DFT results

formula; space group; case; functional; C44 [GPa]; isotropic Poisson ratio (VRH); aggregate compressional wave velocity V_P [km s⁻¹]; transverse acoustic velocity v_T in polycrystalline form [km s⁻¹]; Debye characteristic temperature from elastic data [K]
ScHgIn2; P4/mmm, #123; -; MACE-MPA-0 (machine-learned potential); 30.76; 0.318; 3.257; 1.682; 197.6
CdHg4Se5; I-4, #82; -; vdW-DF2; 15.83; 0.363; 2.719; 1.260; 130.8
Nb6FeSb2; P-62m, #189; on the lattice of Zr6FeSb2; MACE-MPA-0 (machine-learned potential); 40.50; 0.357; 3.461; 1.630; 197.2
Pb3CdSe4; P4/mmm, #123; -; GFN1-xTB (tight binding); 14.15; 0.324; 3.780; 1.931; 217.8